Calculated properties

Within CCSD(T)//ωB97X-D3(BJ), dissociative attachment (e + BaO → Ba + O⁻, gas phase) (remark: not checked against measurements) is found to have a minimum energy thermochemically required for the reaction at 0 K of 4.16 eV.
Within PBE0-D3(BJ)//ωB97X-D3(BJ), the gas-phase ion-pair formation e⁻ + PH2(NH2) → PH2⁺ + NH2⁻ + e⁻ (remark: not checked against measurements) is found to have a minimum energy thermochemically required for the reaction at 0 K of 12.58 eV.
Within ωB97M-V//ωB97X-D3(BJ), the gas-phase ion-pair formation e⁻ + ZrCp(NH2)2 → ZrCp(NH2)⁺ + NH2⁻ + e⁻ (remark: not checked against measurements) is found to have a minimum energy thermochemically required for the reaction at 0 K of 9.34 eV.
dissociative electron capture by gaseous SnH₂Cl to give SnHCl + H⁻ was studied in r²SCAN-D4//ωB97X-D3(BJ) (remark: not checked against measurements), where its minimum energy thermochemically required for the reaction at 0 K equals 1.01 eV.
the gas-phase ion-pair formation e⁻ + IrCl(NH2) → IrCl⁺ + NH2⁻ + e⁻ was studied in PBE0-D3(BJ)//ωB97X-D3(BJ) (remark: not checked against measurements; a ground state's spin is unsure), where its minimum energy thermochemically required for the reaction at 0 K equals 11.89 eV.
the gas-phase dissociative ionization e⁻ + SeH(NHMe) → Se(NHMe) + H⁺ + 2 e⁻ was studied in r²SCAN-D4//ωB97X-D3(BJ) (remark: not checked against measurements), where its minimum energy thermochemically required for the reaction at 0 K equals 16.26 eV.
Within r²SCAN-D4//ωB97X-D3(BJ), the electron-attachment-induced fragmentation of vapor-phase NFCl into NF⁻ and neutral Cl (remark: not checked against measurements) is found to have a minimum energy thermochemically required for the reaction at 0 K of 2.03 eV.
Within r²SCAN-D4//ωB97X-D3(BJ), the gas-phase dissociative electron attachment e⁻ + Ti(NMe2)2(OH) → Ti(NMe2)2⁻ + OH (remark: not checked against measurements) is found to have a minimum energy thermochemically required for the reaction at 0 K of 4.99 eV.
the gas-phase dissociative electron attachment e⁻ + CF3C≡CH → CF3CC⁻ + H (parent molecule: 3,3,3-trifluoropropyne) was studied in CCSD(T)//ωB97X-D3(BJ) (remark: not checked against measurements), where its minimum energy thermochemically required for the reaction at 0 K equals 1.75 eV.
electron-impact ion-pair formation from gas-phase WSF giving WF⁺ and S⁻ was studied in PBE0-D3(BJ)//ωB97X-D3(BJ) (remark: not checked against measurements), where its minimum energy thermochemically required for the reaction at 0 K equals 11.62 eV.
Within ωB97M-V//ωB97X-D3(BJ), the gas-phase ion-pair formation e⁻ + MoCl3(NEt2) → MoCl2(NEt2)⁺ (rearranged) + Cl⁻ + e⁻ (remark: not checked against measurements) is found to have a minimum energy thermochemically required for the reaction at 0 K of 7.41 eV.
the gas-phase dissociative electron attachment e⁻ + HfCl(NMe2)2 → HfCl(NMe2)⁻ + NMe2 was studied in ωB97M-V//ωB97X-D3(BJ) (remark: not checked against measurements), where its minimum energy thermochemically required for the reaction at 0 K equals 3.24 eV.
Within B2GP-PLYP-D3(BJ)//ωB97X-D3(BJ), electron-impact ion-pair formation from gas-phase CrCl₃ giving CrCl₂⁺ and Cl⁻ (remark: not checked against measurements) is found to have a minimum energy thermochemically required for the reaction at 0 K of 9.01 eV.
Within ωB97M-V//ωB97X-D3(BJ), the gas-phase dissociative electron attachment e⁻ + SnMe3(NCO) → SnMe2(NCO)⁻ + CH3 (remark: not checked against measurements) is found to have a minimum energy thermochemically required for the reaction at 0 K of 0.53 eV.
Within r²SCAN-D4//ωB97X-D3(BJ), the electron-attachment-induced fragmentation of vapor-phase TiO(OH) into Ti(OH)⁻ and neutral O (remark: not checked against measurements) is found to have a minimum energy thermochemically required for the reaction at 0 K of 6.47 eV.
Within r²SCAN-D4//ωB97X-D3(BJ), the gas-phase dissociative ionization e⁻ + Ru(Me-amd)2(CO) → Ru(Me-amd)2⁺ + CO + 2 e⁻ (Me-amd: N,N'-dimethylacetamidinato) (remark: not checked against measurements; a ground state's spin is unsure) is found to have a minimum energy thermochemically required for the reaction at 0 K of 8.08 eV.
the gas-phase dissociative electron attachment e⁻ + SnMe2(NH2) → SnMe2 + NH2⁻ was studied in r²SCAN-D4//ωB97X-D3(BJ) (remark: not checked against measurements), where its minimum energy thermochemically required for the reaction at 0 K equals 1.61 eV.
the gas-phase dissociative electron attachment e⁻ + NbO(OH)3 → Nb(OH)3 + O⁻ was studied in CCSD(T)//ωB97X-D3(BJ) (remark: not checked against measurements; a ground state's spin is unsure), where its minimum energy thermochemically required for the reaction at 0 K equals 6.52 eV.
dissociative ionization of gaseous W(OH)₃ by electron impact to give W(OH)₂ + OH⁺ + 2 e⁻ was studied in B2GP-PLYP-D3(BJ)//ωB97X-D3(BJ) (remark: not checked against measurements; a ground state's spin is unsure), where its minimum energy thermochemically required for the reaction at 0 K equals 17.13 eV.
Within B2GP-PLYP-D3(BJ)//ωB97X-D3(BJ), dissociative attachment (e + CoBr → Co + Br⁻, gas phase) (remark: not checked against measurements; the double hybrid and the other functionals disagree; spin-contaminated; an electronic state is unsure) is found to have a minimum energy thermochemically required for the reaction at 0 K of -0.56 eV.
Within r²SCAN-D4//ωB97X-D3(BJ), electron-impact ion-pair formation from gas-phase TiOI₂ giving TiOI⁺ and I⁻ (remark: not checked against measurements) is found to have a minimum energy thermochemically required for the reaction at 0 K of 7.92 eV.
the gas-phase dissociative ionization e⁻ + Pt(acac)2 → Pt(acac)⁺ + acac + 2 e⁻ (acac: acetylacetonato) was studied in B2GP-PLYP-D3(BJ)//ωB97X-D3(BJ) (remark: not checked against measurements), where its minimum energy thermochemically required for the reaction at 0 K equals 12.02 eV.
the gas-phase ion-pair formation e⁻ + Sn(OH)(OiPr) → Sn(OH)⁻ + OiPr⁺ (rearranged) + e⁻ was studied in r²SCAN-D4//ωB97X-D3(BJ) (remark: not checked against measurements), where its minimum energy thermochemically required for the reaction at 0 K equals 8.19 eV.
Within B2GP-PLYP-D3(BJ)//ωB97X-D3(BJ), the gas-phase dissociative electron attachment e⁻ + Mo(O)MeCl → Mo(O)Me⁻ + Cl (remark: not checked against measurements; a ground state's spin is unsure; spin-contaminated) is found to have a minimum energy thermochemically required for the reaction at 0 K of 3.73 eV.